First-principles data

According to LDA, ZnPdBa (P6₃/mmc) has a G of 19 GPa and a Young's modulus of elasticity of 51 GPa.
At the r2SCAN+rVV10 level, MnPd5S (P4/mmm) shows a G of 53 GPa and a Young's modulus of elasticity of 145 GPa.
At the r2SCAN+rVV10 level, YbO (ytterbium monoxide) (Fm3̄m) shows a G of 99 GPa and a Young's modulus of elasticity of 241 GPa.
At the r2SCAN+rVV10 level, Ni₃Ta₂Se₈ (Pbam) shows a G of 28 GPa and a Young's modulus of elasticity of 68 GPa.
According to r2SCAN+rVV10, V₂P₄S₁₃ (P1̄) has a G of 10 GPa and a Young's modulus of elasticity of 25 GPa.
According to r2SCAN, MnCo5Al4 (P4/mmm) has a G of 123 GPa and a Young's modulus of elasticity of 301 GPa.
According to r2SCAN, Ta₂SeS₂ (P2₁/m) has a G of 51 GPa and a Young's modulus of elasticity of 128 GPa.
At the r2SCAN level, GaNi₂Li (I4/mmm) shows a G of 64 GPa and a Young's modulus of elasticity of 165 GPa.